adatom-reconstructed clean Ge(111)-2×2, reaction Si4H10(g) → Si2H5* + Si2H5* (dissociative adsorption; Si2H5 goes to the Ge rest atom and Si2H5 to the Ge adatom) at an adatom and the nearest rest atom (bare Ge and bare Ge), 1.66 nm² cell by r2SCAN+rVV10 (remark: this method missed its lab check on barriers) -> transition-state energy relative to the adsorbed state 0.64 eV, transition-state energy relative to the separated reactants 0.07 eV, energy barrier of the reverse step 1.61 eV, effective energy barrier (largest climb from any state to any later state on the path) 0.64 eV
amorphous SiO2 with 4.1 OH per nm², etch step (*O)2Si(OH)2 + HF(g) + NH3(g) → (*O)2SiF(OH) + H2O(g) + NH3(g) (HF replacing OH, with NH3 as the proton's relay), at a site where one Si atom starts bonded to O at 1.60, O at 1.63, O at 1.64, O at 1.64 Å, 1.45 nm² cell by ωB97M-V//r2SCAN+rVV10 (remark: r2SCAN+rVV10 missed its lab check on barriers; one patch of a glass that a learned potential made; one site of one small amorphous model; the surface is metastable, as it has a lower form) -> ΔE‡ relative to the adsorbed state 0.61 eV, transition-state energy relative to the separated reactants -1.01 eV, backward barrier from an intermediate 0.18 eV, largest cumulative energy rise from any state to a later one on the reaction and desorption pathway 1.39 eV
Si(100)-2×1 saturated with coadsorbed NH2 and H (one pair per dimer, all NH2 on one side of the row), reaction N-H* + Ti(NMe2)4 → N-Ti(NMe2)3* + HNMe2 (first ligand exchange), 1.18 nm² cell by HSE06-D3(BJ)//r2SCAN+rVV10 (remark: r2SCAN+rVV10 missed its lab check on barriers) -> transition-state energy above the adsorbed reactants 0.60 eV, transition-state energy relative to the separated reactants -0.14 eV, back-reaction barrier from the surface-bound products 0.52 eV, overall barrier Eb (biggest climb from any state to a downstream state, up to and including desorption) 0.60 eV